DFT results

Task: estimate the PET-OMat-S (machine-learned potential) result for monoclinic Ge8S3SeTe4 in Cm, #8.
Answer: isotropic shear modulus μ (Hill approximation) 14.68 GPa, Young's modulus (Voigt–Reuss–Hill average) 37.40 GPa and Hill-averaged Poisson ratio 0.274

Task: estimate the MEAM (force field) result for rhombohedral Co5Pd3 intermetallic in R3m, #160.
Answer: isotropic shear modulus μ (Hill approximation) 82.82 GPa, Young's modulus (Voigt–Reuss–Hill average) 221.3 GPa, second-order elastic constant C11 332.7 GPa, second-order elastic constant C12 162.6 GPa, second-order elastic constant C13 163.6 GPa and second-order elastic constant C33 387.8 GPa

Task: estimate the DFT-r2SCAN result for monoclinic lithium calcium bromide Li2CaBr4 in C2/m, #12.
Answer: isotropic shear modulus μ (Hill approximation) 7.40 GPa, Young's modulus (Voigt–Reuss–Hill average) 19.07 GPa, Hill-averaged Poisson ratio 0.288, longitudinal sound velocity vl (polycrystalline) 2.847 km/s, transverse wave speed cT in a polycrystalline solid 1.552 km/s and θD from the mean sound velocity 168.1 K

Task: estimate the MACE-MPA-0 (machine-learned potential) result for trigonal cesium rubidium platinum carbide CsRbPtC2 in P3m1, #156.
Answer: isotropic shear modulus μ (Hill approximation) 13.87 GPa, Young's modulus (Voigt–Reuss–Hill average) 36.96 GPa, second-order elastic constant C11 34.72 GPa, second-order elastic constant C12 20.85 GPa, second-order elastic constant C13 5.85 GPa and second-order elastic constant C33 289.5 GPa

Task: estimate the DFT-PBEsol result for Ag2CuAsO4 in P1.
Answer: isotropic shear modulus μ (Hill approximation) 20.51 GPa, Young's modulus (Voigt–Reuss–Hill average) 56.66 GPa and Hill-averaged Poisson ratio 0.381

Task: estimate the PET-OMAD-S+D3(BJ) (machine-learned potential) result for orthorhombic cadmium niobium oxide CdNb2O6 in Amm2, #38.
Answer: isotropic shear modulus μ (Hill approximation) 9.32 GPa, Young's modulus (Voigt–Reuss–Hill average) 26.49 GPa, ω_max(Γ) of the simulation cell 957.5 cm⁻¹, Hill-averaged Poisson ratio 0.421, longitudinal sound velocity vl (polycrystalline) 4.210 km/s and transverse wave speed cT in a polycrystalline solid 1.558 km/s

Task: estimate the DFT-PBEsol result for wolframite-type ScTaO4.
Answer: isotropic shear modulus μ (Hill approximation) 74.43 GPa, Young's modulus (Voigt–Reuss–Hill average) 196.7 GPa, Hill-averaged Poisson ratio 0.322, longitudinal sound velocity vl (polycrystalline) 6.396 km/s, transverse wave speed cT in a polycrystalline solid 3.280 km/s and θD from the mean sound velocity 483.2 K

Q: What does SevenNet-0 (machine-learned potential) give for rhombohedral GeHfO3 in R3m, #160?
A: The isotropic shear modulus μ (Hill approximation) is 44.68 GPa, the Young's modulus (Voigt–Reuss–Hill average) is 118.0 GPa, the second-order elastic constant C11 is 203.8 GPa, the second-order elastic constant C12 is 106.3 GPa, the second-order elastic constant C13 is 67.49 GPa and the second-order elastic constant C33 is 134.9 GPa.

Q: What does r²SCAN+D3(BJ) give for monoclinic ordered Al0.5In0.5Se in Cm, #8?
A: The isotropic shear modulus μ (Hill approximation) is 16.64 GPa, the Young's modulus (Voigt–Reuss–Hill average) is 41.67 GPa, the mixing energy relative to InSe and AlSe in the R3m structure is -21.87 meV atom⁻¹ and the Hill-averaged Poisson ratio is 0.252.

Task: estimate the PET-OMat-S (machine-learned potential) result for orthorhombic NiCu3Ru5 intermetallic in Imm2, #44.
Answer: isotropic shear modulus μ (Hill approximation) 98.65 GPa, Young's modulus (Voigt–Reuss–Hill average) 256.9 GPa, ω_max(Γ) of the simulation cell 245.4 cm⁻¹, mixing energy relative to NiCu8 and NiRu8 in the I4/mmm structure 109.5 meV atom⁻¹, Hill-averaged Poisson ratio 0.302 and longitudinal sound velocity vl (polycrystalline) 5.683 km/s

Q: What does MEAM (force field) give for orthorhombic Mn7CrCo intermetallic in Fmm2, #42?
A: The isotropic shear modulus μ (Hill approximation) is 42.68 GPa, the Young's modulus (Voigt–Reuss–Hill average) is 116.7 GPa, the ω_max(Γ) of the simulation cell is 213.7 cm⁻¹, the Hill-averaged Poisson ratio is 0.367, the longitudinal sound velocity vl (polycrystalline) is 5.217 km/s and the transverse wave speed cT in a polycrystalline solid is 2.389 km/s.

Task: estimate the PET-OMat-S (machine-learned potential) result for orthorhombic vanadium titanium molybdenum oxide V2TiMoO8 in Cmm2, #35.
Answer: isotropic shear modulus μ (Hill approximation) 95.41 GPa, Young's modulus (Voigt–Reuss–Hill average) 247.9 GPa, Hill-averaged Poisson ratio 0.299, longitudinal sound velocity vl (polycrystalline) 8.374 km/s, transverse wave speed cT in a polycrystalline solid 4.484 km/s and θD from the mean sound velocity 672.5 K

Q: What does PET-OMat-S+D3(BJ) (machine-learned potential) give for triclinic iron tantalum niobium sulfide FeTaNbS6 in P1, #1?
A: The isotropic shear modulus μ (Hill approximation) is 31.36 GPa, the Young's modulus (Voigt–Reuss–Hill average) is 79.72 GPa, the ω_max(Γ) of the simulation cell is 405.8 cm⁻¹, the mixing energy relative to FeTa2S6 and FeNb2S6 in the Cm structure is -2.212 meV atom⁻¹ and the Hill-averaged Poisson ratio is 0.271.

Task: estimate the SevenNet-0 (machine-learned potential) result for monoclinic Mg6Se4TeS in Cm, #8.
Answer: isotropic shear modulus μ (Hill approximation) 17.17 GPa, Young's modulus (Voigt–Reuss–Hill average) 45.62 GPa, ω_max(Γ) of the simulation cell 311.0 cm⁻¹, mixing energy relative to Mg3Se2Te and Mg3Se2S in the P3m1 structure 1.522 meV atom⁻¹, Hill-averaged Poisson ratio 0.329 and longitudinal sound velocity vl (polycrystalline) 4.626 km/s

Q: What does MACE-MPA-0 (machine-learned potential) give for tetragonal Zr4GaCo intermetallic in I422, #97?
A: The isotropic shear modulus μ (Hill approximation) is 26.07 GPa, the Young's modulus (Voigt–Reuss–Hill average) is 72.13 GPa, the Hill-averaged Poisson ratio is 0.384, the longitudinal sound velocity vl (polycrystalline) is 4.426 km/s, the transverse wave speed cT in a polycrystalline solid is 1.924 km/s and the θD from the mean sound velocity is 240.8 K.

Q: What does PET-OMat-S (machine-learned potential) give for RhAu8 in I4/mmm?
A: The isotropic shear modulus μ (Hill approximation) is 17.30 GPa, the Young's modulus (Voigt–Reuss–Hill average) is 49.91 GPa, the second-order elastic constant C11 is 174.9 GPa, the second-order elastic constant C12 is 121.3 GPa, the second-order elastic constant C13 is 139.6 GPa and the second-order elastic constant C33 is 155.7 GPa.

Q: What does PET-OMat-S (machine-learned potential) give for cubic ordered ScTe0.75Se0.25 in Pm-3m, #221?
A: The isotropic shear modulus μ (Hill approximation) is 23.66 GPa, the Young's modulus (Voigt–Reuss–Hill average) is 63.24 GPa, the ω_max(Γ) of the simulation cell is 215.7 cm⁻¹, the Hill-averaged Poisson ratio is 0.336, the longitudinal sound velocity vl (polycrystalline) is 4.200 km/s and the transverse wave speed cT in a polycrystalline solid is 2.085 km/s.

Q: What does SevenNet-l3i5 (machine-learned potential) give for tetragonal Hf3Mn2Fe intermetallic in P4/mmm, #123?
A: The isotropic shear modulus μ (Hill approximation) is 14.25 GPa, the Young's modulus (Voigt–Reuss–Hill average) is 41.45 GPa, the second-order elastic constant C11 is 219.1 GPa, the second-order elastic constant C12 is 115.3 GPa, the second-order elastic constant C13 is 120.3 GPa and the second-order elastic constant C33 is 223.0 GPa.

Q: What does SevenNet-l3i5 (machine-learned potential) give for Rb2OsF6 in Fm-3m?
A: The isotropic shear modulus μ (Hill approximation) is 7.17 GPa, the Young's modulus (Voigt–Reuss–Hill average) is 18.45 GPa, the second-order elastic constant C11 is 21.91 GPa, the second-order elastic constant C12 is 10.64 GPa, the second-order elastic constant C44 is 8.43 GPa and the Hill-averaged Poisson ratio is 0.286.

Q: What does PET-OMAD-S (machine-learned potential) give for tetragonal Mg4Pt5Al intermetallic in P4/mmm, #123?
A: The isotropic shear modulus μ (Hill approximation) is 62.16 GPa, the Young's modulus (Voigt–Reuss–Hill average) is 161.8 GPa, the second-order elastic constant C11 is 220.9 GPa, the second-order elastic constant C12 is 84.98 GPa, the second-order elastic constant C13 is 109.7 GPa and the second-order elastic constant C33 is 176.5 GPa.

Q: What does PET-OMat-S (machine-learned potential) give for MnPdCo6 in P-6m2?
A: The isotropic shear modulus μ (Hill approximation) is 69.50 GPa, the Young's modulus (Voigt–Reuss–Hill average) is 179.3 GPa, the second-order elastic constant C11 is 246.8 GPa, the second-order elastic constant C12 is 116.3 GPa, the second-order elastic constant C13 is 73.60 GPa and the second-order elastic constant C33 is 261.9 GPa.

Task: estimate the PET-OMAD-S (machine-learned potential) result for tetragonal barium magnesium lead germanide Ba4Mg4PbGe3 in I4mm, #107.
Answer: isotropic shear modulus μ (Hill approximation) 20.48 GPa, Young's modulus (Voigt–Reuss–Hill average) 50.48 GPa, ω_max(Γ) of the simulation cell 249.4 cm⁻¹, mixing energy relative to BaMgPb and BaMgGe in the P4/nmm structure 12.62 meV atom⁻¹, Hill-averaged Poisson ratio 0.232 and longitudinal sound velocity vl (polycrystalline) 3.401 km/s

Q: What does PET-MAD-S 1.6 (machine-learned potential) give for tetragonal sodium radium tin selenide Na2RaSnSe4 in I-42m, #121?
A: The isotropic shear modulus μ (Hill approximation) is 9.93 GPa, the Young's modulus (Voigt–Reuss–Hill average) is 26.45 GPa, the second-order elastic constant C11 is 51.24 GPa, the second-order elastic constant C12 is 15.35 GPa, the second-order elastic constant C13 is 17.55 GPa and the second-order elastic constant C33 is 34.95 GPa.

Task: estimate the MACE-MPA-0 (machine-learned potential) result for cubic manganese gallium oxide MnGa2O4 in Fd-3m, #227 (remark: not the ground state).
Answer: isotropic shear modulus μ (Hill approximation) 56.51 GPa, Young's modulus (Voigt–Reuss–Hill average) 151.7 GPa, second-order elastic constant C11 202.0 GPa, second-order elastic constant C12 139.9 GPa, second-order elastic constant C44 84.37 GPa and ω_max(Γ) of the simulation cell 651.5 cm⁻¹